{"compound": "hydroxylated monoclinic HfO2(-111), with 2.3 terminal OH and 2.3 bridging OH per nm²", "system": "band of the O-H stretch of hydrogen-bonded OH bonded to two Hf (the lower in wavenumber of 2 such; one mode per cell) at the reacting site after the step O-H* + MoOCl4 → O-MoOCl3* + HCl, 1.3 nm² cell", "method": "PBEsol", "remark": "not checked against measurements; other bonds also changed, which the equation doesn't show; the product may have lower forms", "out-of-plane IR intensity per cell [km/mol]": 140}
{"compound": "hydroxylated α-cristobalite SiO₂(101) (4.9 OH/nm², single silanols)", "system": "etch step (*O)SiF3 + HBr(g) → *OH + SiBrF3(g) (HBr breaking the last Si-O back bond; once the site has reacted with 2 HF), simulation cell of 1.63 nm²", "method": "HSE06-D3(BJ)//r²SCAN+rVV10 with a CCSD(T) cluster correction", "remark": "r2SCAN+rVV10 missed its lab check on barriers; a higher saddle may lie on the way; the saddle covers only a later part of the step", "activation energy from the adsorbed state [eV]": 1.36}